{"compound": "gas-phase reaction SiI3OCH(CH3)2 → SiI2OCH(CH3)2 + I", "method": "a collision-limit estimate on ωB97M-V//PBE0-D3(BJ) with Lindemann falloff", "remark": "not checked against measurements", "decadic logarithm of the maximum rate coefficient in s⁻¹ at 300 °C in 100 Pa of N2": -8.4}
{"compound": "gas-phase reaction Ru(CH2CHCHCH2)(CO)3 → Ru(CO)3 + CH2CHCHCH2", "method": "a collision-limit estimate on PBE0-D3(BJ) with Lindemann falloff", "remark": "not checked against measurements", "decadic logarithm of the maximum rate coefficient in s⁻¹ at 300 °C in 100 Pa of N2": -4.2}
{"compound": "gas-phase reaction Al(CH3)2Cp → Al(CH3)2 + Cp", "method": "a collision-limit estimate on ωB97M-V//PBE0-D3(BJ) with Lindemann falloff", "remark": "not checked against measurements", "decadic logarithm of the maximum rate coefficient in s⁻¹ at 300 °C in 100 Pa of N2": -12.0}
{"compound": "gas-phase reaction Al(CH3)F2 → AlF2 + CH3", "method": "a collision-limit estimate on ωB97M(2)//PBE0-D3(BJ) with Lindemann falloff", "remark": "not checked against measurements", "decadic logarithm of the maximum rate coefficient in s⁻¹ at 300 °C in 100 Pa of N2": -15.0}